solid Fe(phen)2(CNS)2 (molecular crystal, space group Pbcn, 4 formula units per primitive cell) was studied in PBE0-D4//rev-vdW-DF2 (remark: the same calculation in rev-vdW-DF2 missed its lab check on differences between like compounds), where its static sublimation energy (no vibrations) equals 286.9 kJ/mol, its sublimation enthalpy at 298 K (estimated as the static energy minus 2RT) equals 281.9 kJ/mol and its D4 dispersion part of the static sublimation energy equals 217.4 kJ/mol. BiRh(O2CCF3)4 in the solid state (molecular crystal, Pna2₁ (No. 33), 4 formula units per cell) was studied in rev-vdW-DF2 (remark: this method missed its lab check on differences between like compounds; this functional's sublimation energies depend on the pseudopotentials), where its static sublimation energy (no vibrations) equals 136.7 kJ/mol, its sublimation enthalpy at 298 K (estimated as the static energy minus 2RT) equals 131.8 kJ/mol, its energy to separate the crystal into unrelaxed molecules equals 149.0 kJ/mol and its energy change of a free molecule on relaxing from its shape in the crystal equals -12.3 kJ/mol. the sublimation 1/2 Mg2(hmds)2(C4H9)2(s) → MgC10H27NSi2(g) (C4H9 has SMILES [CH2-]CCC) (molecular crystal, space group C2/c, 2 formula units per primitive cell) was studied in PBE0-D4//rev-vdW-DF2 (remark: the same calculation in rev-vdW-DF2 missed its lab check on differences between like compounds), where its static sublimation energy (no vibrations) equals 168.8 kJ/mol and its sublimation enthalpy at 298 K (estimated as the static energy minus 2RT) equals 163.8 kJ/mol. solid Ru(C9H5F3N3)2(CO)2 (C9H5F3N3 has SMILES FC(F)(F)c1cc(-c2ccccn2)[n-]n1) (molecular crystal, space group Pbca, Z = 8) was studied in PBE0-D4//rev-vdW-DF2 (remark: the same calculation in rev-vdW-DF2 missed its lab check on differences between like compounds), where its static sublimation energy (no vibrations) equals 162.2 kJ/mol, its sublimation enthalpy at 298 K (estimated as the static energy minus 2RT) equals 157.3 kJ/mol and its D4 dispersion part of the static sublimation energy equals 162.3 kJ/mol. solid Zr(C12H24N3)2Cl2 (C12H24N3 has SMILES CC(C)N=C([N-]C(C)C)N1CCCCC1) (hypothetical P-1 molecular crystal with 2 formula units in the primitive cell, packing taken from the Ti analog) was studied in r²SCAN+rVV10//rev-vdW-DF2 (remark: the same calculation in rev-vdW-DF2 missed its lab check on differences between like compounds), where its static sublimation energy (no vibrations) equals 188.2 kJ/mol and its sublimation enthalpy at 298 K (estimated as the static energy minus 2RT) equals 183.2 kJ/mol.